First-principles data

When Ti2ZnN (Cmcm) is calculated with r2SCAN+DMFT at 600 K, paramagnetic, the correlation-induced mass enhancement calculated with DMFT is 1.17, the DMFT Sommerfeld coefficient Cel/T per formula unit is 5.5 mJ/(mol K²), the instantaneous local moment from dynamical mean-field theory is 1.618 Bohr magnetons, the long-time local moment from DMFT is 0.12 Bohr magnetons and the paramagnetic DMFT band gap is 0.0 eV.
We ran r2SCAN+DMFT at 600 K, paramagnetic on the sodium rhodium oxide NaRh2O4 (Pnma) and found that its correlation-induced mass enhancement calculated with DMFT is 1.22, its DMFT Sommerfeld coefficient Cel/T per formula unit is 13.0 mJ/(mol K²), its largest instantaneous local magnetic moment along one axis from DMFT is 1.20 Bohr magnetons, its maximum persistent local magnetic moment along one axis in the paramagnetic state (DMFT) is 0.20 Bohr magnetons and its paramagnetic DMFT band gap is 0.0 eV.
We ran r2SCAN+DMFT at 600 K, paramagnetic on 413 MAX phase AlTi4N3 and found that its correlation-induced mass enhancement calculated with DMFT is 1.17 and its paramagnetic DMFT band gap is 0.0 eV. Measurements on it find a band gap of 0 eV (a metal, no gap).
When the lanthanum titanium nitride La2TiN3 (C2/c) is calculated with PBEsol+DMFT at 600 K, paramagnetic, the correlation-induced mass enhancement calculated with DMFT is 1.02, the DMFT Sommerfeld coefficient Cel/T per formula unit is 4.6 mJ/(mol K²), the instantaneous local moment from dynamical mean-field theory is 1.36 Bohr magnetons, the long-time local moment from DMFT is 0.06 Bohr magnetons and the paramagnetic DMFT band gap is 0.0 eV.
We ran PBEsol+DMFT at 600 K, paramagnetic on Y5Mo2O12 (C2/m) and found that its correlation-induced mass enhancement calculated with DMFT is 1.55, its DMFT Sommerfeld coefficient Cel/T per formula unit is 47.1 mJ/(mol K²), its largest instantaneous local magnetic moment along one axis from DMFT is 1.57 Bohr magnetons, its maximum persistent local magnetic moment along one axis in the paramagnetic state (DMFT) is 0.34 Bohr magnetons and its paramagnetic DMFT band gap is 0.0 eV.
When the titanium molybdenum nitride TiMoN2 (Pmmn) is calculated with r2SCAN+DMFT at 600 K, paramagnetic, the correlation-induced mass enhancement calculated with DMFT is 1.11, the instantaneous local moment from dynamical mean-field theory is 1.621 Bohr magnetons and the paramagnetic DMFT band gap is 0.0 eV.
When cubic perovskite BaNbO3 (Pm-3m) is calculated with PBEsol+DMFT at 600 K, paramagnetic, the correlation-induced mass enhancement calculated with DMFT is 1.26, the DMFT Sommerfeld coefficient Cel/T per formula unit is 4.5 mJ/(mol K²), the instantaneous local moment from dynamical mean-field theory is 1.489 Bohr magnetons, the long-time local moment from DMFT is 0.19 Bohr magnetons and the paramagnetic DMFT band gap is 0.0 eV.
When the niobium nitride Nb5N6 (P63/mcm) is calculated with PBEsol+DMFT at 600 K, paramagnetic, the correlation-induced mass enhancement calculated with DMFT is 1.10, the DMFT Sommerfeld coefficient Cel/T per formula unit is 11.8 mJ/(mol K²), the instantaneous local moment from dynamical mean-field theory is 1.57 Bohr magnetons, the long-time local moment from DMFT is 0.11 Bohr magnetons and the paramagnetic DMFT band gap is 0.0 eV.
When the scandium tantalum nitride Sc3TaN4 (Cmmm) is calculated with PBEsol+DMFT at 600 K, paramagnetic, the correlation-induced mass enhancement calculated with DMFT is 1.03, the DMFT Sommerfeld coefficient Cel/T per formula unit is 4.3 mJ/(mol K²), the instantaneous local moment from dynamical mean-field theory is 1.514 Bohr magnetons, the long-time local moment from DMFT is 0.07 Bohr magnetons and the paramagnetic DMFT band gap is 0.0 eV.
We ran PBEsol+DMFT at 600 K, paramagnetic on Sr3CrN3 (P63/m) and found that its correlation-induced mass enhancement calculated with DMFT is 1.08, its DMFT Sommerfeld coefficient Cel/T per formula unit is 5.2 mJ/(mol K²), its instantaneous local moment from dynamical mean-field theory is 1.66 Bohr magnetons, its long-time local moment from DMFT is 0.13 Bohr magnetons and its paramagnetic DMFT band gap is 0.0 eV.